Simulation summary

[HSE06 hybrid DFT] baddeleyite-type HfO2, Ir atom occupying a Hf lattice site, charge -2, spin 1/2, about C1 symmetry, nucleus: Ir with 4 O at 1.93 to 2.08 Å and 1 Hf at 2.85 Å, part of the defect and with the most spin (remark: transition-metal guests' couplings missed their lab check; this charge is never the stable one; much of the isotropic part may be the PAW potential's error; the PAW potential made test molecules' isotropic parts too large; the orbital term is left out, and may be large; the isotropic part lacks core polarization; in a test radical the isotropic part was over 25% off the all-electron value): iridium-193 hyperfine tensor eigenvalue closest to zero = -14.3 MHz, principal ¹⁹³Ir hyperfine coupling constant (second largest in magnitude) = -18.2 MHz, largest-magnitude principal value of the ¹⁹³Ir hyperfine tensor = -83.9 MHz
[r2SCAN on r2SCAN+rVV10 geometries] Ga2O3 glass, reaction Ga-O + H2 → Ga-H + H-O of one molecule with one Ga-O bond, at the bond with the lowest-energy activated complex found (remark: barely checked against measurements; a learned potential made the glass; probably about 0.2 eV too low, to judge by coupled cluster on molecules; the search is unsure in glasses with a metal; reducing the cations instead may be far more favourable): transition-state energy above the molecule's lowest state beside the bond = 0.28 eV
[HSE06+D3(BJ)] an O vacancy near the interface of amorphous HfO2 on monolayer WSe2, 3.2 Å into the amorphous HfO2 from interface 1, at a site bonded to 3 Hf (remark: one site in one model; a nearby site is lower; a lower state of another sort isn't counted; the defect moves or rebonds away from this site; a lower structure may be missing; this method missed its lab check): (+2/+1) charge transition level above the VBM of monolayer WSe2 = 1.39 eV, trap depth ε(+2/+1) below the monolayer WSe2 CBM = 0.36 eV, trap energy ET − EV for the +2/+1 transition, with respect to the a-HfO2 valence band = 3.74 eV, CTL (+2/+1) depth below the a-HfO2 CBM = 1.82 eV
[ωB97M-V//ωB97X-D3(BJ)] gas-phase DEA pathway from TaF4(NiPr2) to the fragment anion NiPr2⁻ and its neutral counterpart TaF4 (remark: not checked against measurements): thermochemical threshold at 0 K = 3.04 eV
[binary-encounter-Bethe (BEB) theory on G0W0 levels//ωB97X-D3(BJ)] gaseous Ru(CO)3(N2), name: tricarbonyl(dinitrogen)ruthenium (remark: not checked against measurements): ⟨σ_ion v⟩ for Maxwellian electrons at kT_e = 2 eV = 8.6e-16 m³/s, ⟨σ_ion v⟩ for Maxwellian electrons at kT_e = 3 eV = 5e-15 m³/s, ⟨σ_ion v⟩ for Maxwellian electrons at kT_e = 5 eV = 2.6e-14 m³/s, ⟨σ_ion v⟩ for Maxwellian electrons at kT_e = 10 eV = 1.2e-13 m³/s
[r2SCAN ΔSCF] amorphous oxide of Ga and Zn in the atomic ratio 1:2, Zn atom (neighbours O at 1.92, 1.96 and 2.31 Å; H at 1.62 Å; nearest metal Zn at 2.92 Å; 1.62 Å from the defect) at an O vacancy holding one H (charge -1; as H on metal; the missing O was bonded to 4 Zn; nearest metals Zn at 1.8 Å, Zn at 1.8 Å, Zn at 2.0 Å, Zn at 2.2 Å and Ga at 3.1 Å) (remark: not checked against measurements; a learned potential made the glass; it may ionize in a larger cell; metals trap two of the electrons, and in HSE06 such forms are almost never as stable as charge +1; without the cell's charged background, about 0.2 eV higher per unit of positive charge): XPS chemical shift ΔEb of the Zn 2p level relative to its mean in the defect-free film = 0.20 eV
[ωB97M-V/C-PCM//B3LYP-D4] the aqueous cleavage of the In-O bond of In(OH)2(H2O)-OSn(OH)3 (a cluster model of an oxide of In, Ga, Zn or Sn, such as IGZO or ITO) by HF2⁻, 3 further explicit waters, etchant at 1 mol/L, a path on which the metal first binds the new group (remark: this method missed its lab check; includes the metal's uptake of water; the metal may hold too few waters; forms with a further bridge, which can be much lower, were left out): free energy of the pre-reaction complex with respect to the isolated reactants at 25 °C = -98.8 kJ mol⁻¹, G(TS1) − G(separated reactants) for In–F bond formation with H transfer at 25 °C = -95.3 kJ mol⁻¹, ΔG of TS2 relative to the separated reactants (In–F formation and In–O cleavage, 25 °C) = -112.4 kJ mol⁻¹, Gibbs energy of the 2nd intermediate with respect to the infinitely separated reactants at 25 °C (bond retained, new group other than water coordinated to the metal) = -174.5 kJ mol⁻¹, Gibbs free energy of TS3 (In-O bond cleavage) relative to the separated reactants at 25 °C = -115.5 kJ mol⁻¹
[optB86b-vdW on r2SCAN geometries] MoP (space group P-6m2, hexagonal), Os atom occupying a P lattice site (remark: not checked against measurements): solution energy of Os relative to bulk Os and bulk P = 4.96 eV
[HSE06 on r2SCAN geometries] amorphous oxide of In and Zn in the atomic ratio 1:5, O atom (bonded to 4 Zn; 3.55 Å from the defect) at interstitial H (charge +1; as a hydroxyl; nearest metals Zn at 2.2 Å, Zn at 2.4 Å, Zn at 2.5 Å, Zn at 2.6 Å and Zn at 3.0 Å) (remark: such values missed their lab check; a learned potential made the glass; includes a lasting rearrangement of the glass): NQCC C_Q for ¹⁷O = 2.12 MHz
[BEEF-vdW on rescaled rev-vdW-DF2 geometries] inward diffusion of N at the ferromagnetic Ni(111) surface, 2.1 N atoms/nm², from its most stable site on the surface to that up to 2.15 Å deep (remark: the same calculation in rev-vdW-DF2 missed its lab check): overall classical barrier height (ZPE excluded) = 1.14 eV
[ωB97X-D3(BJ)] gas-phase oxidative-addition TS for Co(CO)3 + CH3OH → CoH(CH3O)(CO)3, along the doublet reaction coordinate: r_O–H (breaking bond) = 1.52 angstrom, MBO of the breaking O–H bond = 0.22, r(Co–O) for the bond being formed = 1.92 angstrom, Mayer bond order between the bond-forming Co and O atoms = 0.63, r(Co–H) for the bond being formed = 1.47 angstrom, Mayer bond order between the bond-forming Co and H atoms = 0.62
[r2SCAN meta-GGA] added oxygen atom in amorphous Ru80P20, individual cell, minimum-energy site, local environment: Ru at 1.92, 2.04, 2.05, 2.10 Å (remark: a most stable site has a host atom moved to another place, and a lower one may have been missed; a learned potential made the glass): partial charge on oxygen from Bader analysis = -0.95 e, approximate partial atomic volume of oxygen = 9.6 Å3, largest shift in a host atom's position (one phosphorus atom) = 1.96 angstrom
[LAK on r2SCAN geometries] InGaZnO4 in the amorphous phase, O atom (bonded to 1 In and 2 Ga; 3.14 Å from the defect) at an O vacancy holding one H (charge -1; as H on metal; the missing O was bonded to 1 In, 2 Ga and 1 Zn; nearest metals Zn at 1.9 Å, Ga at 1.9 Å, In at 2.5 Å, Ga at 2.9 Å and Ga at 3.1 Å) (remark: such values missed their lab check; a learned potential made the glass; it may ionize in a larger cell; metals trap two of the electrons, and in HSE06 such forms are almost never as stable as charge +1; includes a lasting rearrangement of the glass): NQCC C_Q for ¹⁷O = 5.32 MHz
[GGA-PBEsol] Ta (space group Im-3m, cubic), Zr on Ta's site at the 1/2⟨111⟩ screw dislocation, b = 1/2⟨111⟩, line direction ⟨111⟩, defect spacing of 8.5 Å along the line: shortest bond length of Zr at the dislocation core = 2.83 angstrom, Löwdin charge on Zr at the dislocation core = -0.05 e, distance r from the core center, most stable site = 1.4 angstrom, excess Voronoi cell volume at its preferred segregation site in the solute-free core = 2.5 %
[HSE06 on r2SCAN geometries] a-InGaZnO (In:Ga:Zn = 5:1:3), O atom (bonded to 3 In and 1 Zn; 3.37 Å from the defect) at an O vacancy holding one H (charge -1; as H on metal; the missing O was bonded to 3 In and 1 Zn; nearest metals In at 1.6 Å, In at 2.0 Å, Zn at 2.1 Å, In at 2.7 Å and In at 3.4 Å) (remark: such values missed their lab check; a learned potential made the glass; it may ionize in a larger cell; metals trap two of the electrons, and in HSE06 such forms are almost never as stable as charge +1): NQCC C_Q for ¹⁷O = -1.99 MHz
[r2SCAN meta-GGA] amorphous In-Ga-Zn oxide (In:Ga:Zn = 3:1:1), In atom (bonded to 6 O; 3.67 Å from the defect) (the higher in shift of 2 such) at an O vacancy with one H 2.7 Å away (charge -1; as H on metal; the missing O was bonded to 2 In and 1 Ga; the metals nearest to the vacant site are In at 1.5 Å, Ga at 1.7 Å, In at 2.9 Å, Zn at 3.2 Å and In at 3.3 Å) (remark: not checked against measurements; a learned potential made the glass; metals trap two of the electrons, and in HSE06 such forms are almost never as stable as charge +1; includes a lasting rearrangement of the glass; without the cell's charged background, about 0.2 eV higher per unit of positive charge; with the core hole its sign may differ): In 1s BE shift (initial state only) vs. mean In BE of the defect-free film = -0.53 eV, In 1s binding energy shift without final-state effects, relative to the same atom in the absence of the defect = -0.30 eV
[rev-vdW-DF2] AlH(CH3)2/NiAl(110) adsorption system (Al/Ni-terminated, 5.3 CH3/nm² preadsorbed), surface cell area 0.94 nm² (remark: this method missed its lab check on clean surfaces): binding energy to the surface (negative if bound) = -1.96 eV, change in adsorption energy relative to the clean surface (positive = weaker binding) = -0.17 eV
[a mean-field microkinetic model on r2SCAN+rVV10//rev-vdW-DF2 (worse than guessing on published processes)] thermal ALD of ZrSi2 on Si-terminated ZrSi2(021) (axes c < a < b) from Zr(N(CH3)2)4, then SiCl4, then H2, doses: 10 Pa for 2 s then 100 Pa for 10 s then 100 Pa for 10 s, with 5 s purges (remark: this model missed its lab check; growth from the precursor alone may be false; the model has no sink for the precursor's carbon, so any that stays limits growth; unlimited, CVD-like growth from an endless supply of gas, off the film's composition, with solid ZrC favoured): net Si loading per cycle at T = 300 °C = 0.00 atoms/nm², net Zr loading per cycle at T = 300 °C = 0.54 atoms/nm²
[r2SCAN + T-matrix and Boltzmann transport] zinc-blende AlP (space group F-43m, cubic), Zn interstitial, charge state +2, free-carrier scattering neglected, defect concentration 1 × 10²⁰ cm⁻³ (remark: this method missed its lab check on dopants that give free carriers; the defect's scattering is probably a little low): phonon thermal conductivity at 300 K including only the defect's force-constant perturbation and not its mass = 71.9 W/(m K)
[r2SCAN+rVV10//rev-vdW-DF2] the reaction CH3CH(CH3)OH* → CH3CH(CH3)O* + H* on Ru(0001) precovered with 1.3 PhEt per nm², 1.59 nm² cell, PhEt: ethylbenzene (remark: the same calculation in rev-vdW-DF2 missed its lab check on clean surfaces' barriers; any barrier to entering the layer is left out): transition-state energy relative to the gas-phase reactant = -0.35 eV
[HSE06 ΔSCF on r2SCAN geometries] a-InGaZnO (In:Ga:Zn = 1:2:1), O atom (neighbours Ga at 1.81 Å (which has 4 O), Zn at 2.01 Å (4 O), Zn at 2.06 Å (5 O), In at 2.24 Å (7 O)), non-defective cell, melt-quench realization 5 (remark: not checked against measurements; a learned potential made the glass): XPS chemical shift ΔEb of the O 1s level relative to its mean in the defect-free film = -0.54 eV
[PBE0-D3(BJ)/SMD//B3LYP-D4] Si-N bond breaking by H2O (H3PO4-assisted, aqueous, Si3N4 cluster model Si(NH2)3-NHSi(OH)3), explicit solvation by 3 further H2O, 1 mol dm⁻³ etchant, associative mechanism as an alternative to the lowest route found (remark: this method missed its lab check; ωB97M-V's Si-N barriers are far below those from measured etch rates): ΔG‡ at 25 °C (maximum rise in G from the reactants or any prior minimum) = 83.9 kJ mol⁻¹
[r2SCAN meta-GGA] Ta2N (space group P-31m, trigonal), migration of the Ar interstitial, highest saddle point for diffusion in the (001) plane, Ar coordinated by 6 Ta and 4 N (remark: rough, from a coarse k-mesh): V_rel = 17.1 Å3
[RPBE] 2H-WSe2 (space group P6_3/mmc, hexagonal), O atom occupying a Se lattice site next to a P atom occupying a Se lattice site, 2H polytype, at the measured lattice, charge 0, C1 symmetry, local vibrational mode: the highest of 7: mode frequency (harmonic) = 502 1/cm